DFT results

1. SnPbSeTe (R3m), neutral Te vacancy, 28-atom host supercell: PBEsol (remark: doubtful) net spin moment of the cell 0.241 μB, largest spin moment on one atom 0.008 μB